Calculated properties

Compound, Space group, Case, Functional, Remark, Result
Cd3SeTe2, "P3m1, no. 156", "+2% uniaxial strain along [0001], other dimensions held", PBEsol, -, E(ε) − E(0) 2.864 meV per atom; uniaxial stress σ (positive in tension) 1.429 GPa
W-Re compound WRe, "Cmmm, no. 65", -, EAM (force field), without LO-TO splitting, top zone-centre optical mode 213 cm-1
chromium niobium carbide CrNbC2, "P4/mmm, no. 123", -, PET-OMat-S (machine-learned potential), -, heat of formation -0.08 eV per atom
ordered Sn0.5Ge0.5O2, "Cmmm, no. 65", -, PBEsol, without LO-TO splitting, top zone-centre optical mode 786 cm-1